Simulation summary

With r2SCAN with HSE06 band edges, we obtain for the F self-interstitial in SrSc₂F₈ (C2/m) a ZPL (e⁻ capture at q = 0) of 5.93 eV, a Franck-Condon shift dFC for capture of an electron by a center of charge 0 of 2.17 eV, a PL band maximum ħω_max for radiative capture of a CBM electron in charge state 0 of 3.76 eV and a spectral width of the emission at T = 300 K (e⁻ capture, initial q = 0) of 0.89 eV. Calculations on a dilute Rh solute in WC-type niobium mononitride (P6̄m2) with r2SCAN (remark: it replaces Nb; with a chemical potential of -1.63 eV for the replaced atom) yield a ΔH_sol (elemental solute reference) of 2.38 eV. Calculations on tungsten telluride (P6̄m2) with r2SCAN+rVV10 yield an E_exf per unit area of 20.2 meV Å⁻², an exfoliation energy E_exf of 73 meV atom⁻¹, an exfoliation energy from a more stable stacking of 22.9 meV Å⁻² and a monolayer IP of 4.88 eV. With HSE06, we obtain for the (10-12) surface of InGeSe3 (P-31m) (ending in Se over Se, InGe, Se and Se, from the bulk band edges) an EA of 4.8 eV.